DFT results

## molybdenum disilicide (space group I4/mmm, No. 139), C11b structure, uniaxial tension along [001], all other stress components relaxed
r2SCAN meta-GGA results
remark: past the first instability in r2SCAN
bond distance r_Mo–Si (bond with the largest elongation, ε_tensile = 10%): 2.921 Å
bond distance r_Mo–Si (bond with the largest elongation, ε_tensile = 12.5%): 3.005 Å
bond distance r_Mo–Si (bond with the largest elongation, ε_tensile = 15%): 3.091 Å
bond distance r_Mo–Si (bond with the largest elongation, ε_tensile = 17.5%): 3.181 Å
bond distance r_Mo–Si (bond with the largest elongation, ε_tensile = 20%): 3.274 Å
bond distance r_Mo–Si (bond with the largest elongation, ε_tensile = 22.5%): 3.373 Å